Simulation summary

We ran rev-vdW-DF2 on C_Ni in FM Ni(111) (site depth 4.0 Å) (relaxed C position: off-site) (remark: this method missed its lab check on pure metals) and found that its ΔE_subst with CH₄(g) → C + 2 H₂(g) as the C source and ferromagnetic Ni(s) as the Ni sink is 3.13 eV.
When a H–H defect pair (Hᵢ–Hᵢ) in m-HfO₂ (charge -1, spin 1/2, about Ci symmetry, nucleus: O with 4 Hf at 2.10 to 2.26 Å and 1 H at 2.37 Å, 2.37 Å from the atom with the most spin, mean of 2 alike) is calculated with r2SCAN on HSE06 geometries (remark: this charge is never the stable one), the ¹⁷O quadrupole coupling constant is -0.91 MHz and the spin density integrated over the atom's Voronoi cell is 0.027 electrons.
When Mg+Hf co-substituted Al₀.₆₇Sc₀.₃₃N in the zinc blende structure (cation site fractions: Mg 2.08%, Hf 2.08%) (zero stress, one Al₃₀Sc₁₆HfMgN₄₈ special quasirandom structure (SQS)) is calculated with r2SCAN+rVV10, the effective coordination of Hf atoms is 4.0, the mean interatomic distance from Hf to its bonded neighbors is 2.039 Å, the effective coordination of N atoms is 3.8 and the mean interatomic distance from N to its bonded neighbors is 1.956 Å.
We ran optB88-vdW//rev-vdW-DF2 on the reaction Zn(Me-amd)* → Zn* + Me-amd* on Ru(0001) (Me-amd: N,N'-dimethylacetamidinate) (remark: the same calculation in rev-vdW-DF2 missed its lab check) and found that its activation energy (E_a) relative to the adsorbed reactant state is 0.01 eV.
We ran r2SCAN+rVV10 on the etch step SF6(g) → 3 F (each on 2 Ag) + SF3 (near the surface, with no covalent bond to it), where the SF3 is held as a cation (SF6 breaking its S-F bond) on uncovered Ag(111) surface (in-plane supercell area: 1.15 nm2) (remark: not checked against measurements) and found that its E_ads before reaction (negative = bound) is -0.27 eV and its energy change from the separated reactants to the product is -1.74 eV.
We ran RPBE//rev-vdW-DF2 on dissociation of adsorbed CH₃CHC into adsorbed CH₂CHC and an adsorbed H atom on Al-terminated γ-TiAl(110) and found that its activation energy (E_a) relative to the adsorbed reactant state is 1.24 eV.
When NbS (P-6m2) is measured, a = 3.32, c = 3.23 Å (WC type, S-poor, in equilibrium with Nb, X-ray powder diffraction). When NbS in P-6m2 is calculated with DFT-PBEsol, the unit-cell parameter a is 3.266 Å and the unit-cell edge length c is 3.285 Å.
We ran r2SCAN molecular dynamics on one impact of a neutral 6.8 eV Xe atom on clean (111)-oriented platinum surface (45° off-normal incidence, aimed along a line 1.72 Å from one top-layer Pt atom and 1.99 Å from another, substrate temperature 0 K, depths relative to the highest substrate atom, negative above it) (remark: one trajectory, not a mean) and found that its distance of the incident particle from the nearest target atom 135.2 fs into the simulation is 2.57 Å, its distance of the incident particle from the nearest target atom 187.8 fs into the simulation is 2.67 Å, its distance of the incident particle from the nearest target atom 237.7 fs into the simulation is 3.37 Å, its distance of the incident particle from the nearest target atom 287.2 fs into the simulation is 3.95 Å and its distance of the incident particle from the nearest target atom 336.8 fs into the simulation is 4.47 Å.
We ran rev-vdW-DF2 on H atom transfer from adsorbed CH₃CH to the Si-terminated Mo₅Si₃(110) surface, leaving CH₃C* (remark: not checked against measurements) and found that its ΔE_r (each adsorbed species calculated separately) is -0.35 eV.
We ran transition-state theory on HSE06-D3(BJ)//r2SCAN+rVV10 on the reaction BuCCH → C6H9* + H* (by C-H scission, opening one of the surface's Si-O bonds; BuCCH = 1-hexyne) on amorphous SiO₂ with a methylated surface, used as a model of SiOCH, having 2.8 Si-CH₃ and 1.4 OH per square nanometer (10 Pa gas pressure, 1.45 nm² cell) (remark: r2SCAN+rVV10 missed its lab check on sticking probabilities; one patch of a glass that a learned potential made; the slab may have a lower form; with estimated vibrations) and found that its log k (base 10, k in s⁻¹) for the surface reaction from the adsorbed state at 250 °C is -11.2.
We ran r2SCAN on HSE06 geometries on N incorporated on the O sublattice (N_O) in HfSiO₄ in I4₁/amd (charge +3, spin 1, about C1 symmetry, nucleus: Hf with 8 O at 2.00 to 2.68 Å, 3.66 Å from the atom with the most spin) (remark: this charge is never the stable one; a lower, rearranged state exists; the isotropic part lacks core polarization) and found that its A_iso(¹⁷⁷Hf) is 1.85 MHz and its axial hyperfine constant b of hafnium-177 with A∥ = a + 2b is 0.49 MHz.
We ran B2GP-PLYP-D3(BJ)//ωB97X-D3(BJ) on the gas-phase dissociative electron attachment e⁻ + SiMe3(OH) → SiMe3 + OH⁻ (remark: not checked against measurements) and found that its 0 K thermochemical limit for the reaction is 3.81 eV.